compound, symmetry, theory, compression modulus [GPa]
Zr4C3N, Pm-3m, r2SCAN, 240
ZrTi2N2O, I4mm, PBEsol, 255
Mg2CdZn5S8, R3m, PET-OMat-S (machine-learned potential), 62
K2TaSbO6, Fm-3m, PET-OMAD-S (machine-learned potential), 174
cubic CaMoO₃, -, r2SCAN, 207
AlInCu₂, "P2/m, No. 10", PBE, 78
CdMgHg₂STe₃, "Aem2, No. 39", PET-OMat-S (machine-learned potential), 36
In8N7As, R3, PET-OMat-S (machine-learned potential), 98
TiSn₃S₄Se₄, "P3m1, No. 156", PET-OMAD-S+D3(BJ) (machine-learned potential), 46
Ge₃S₂Se, "P3̄m1, No. 164", PET-MAD-S 1.6 (machine-learned potential), 57
In₂GaSb₃, "Imm2, No. 44", PBEsol, 45
VSiC₂, "P6₃mc, No. 186", PET-OMAD-S (machine-learned potential), 205